According to r²SCAN+rVV10, a surface O atom (bonded to 2 Zr, and to Zr of the adsorbate; 0.7 Å below the adsorbate-free surface's top heavy atom; one of 2 alike) beside the adsorbed product of the step O-H* + Zr(NMe2)4 → O-Zr(NMe2)3* + HNMe2 on hydroxyl-covered monoclinic ZrO2(001) with a bridging OH density of 7.5 × 10¹⁴ cm⁻² (at a coverage of 0.93/nm²) (remark: the product may have lower forms) has a shortest O–Zr bond length of 2.05 angstrom, a maximum bond distance r_max(O–Zr) of 2.17 angstrom and an interatomic distance of the O-Zr bond (substrate to adsorbate) of 2.16 angstrom.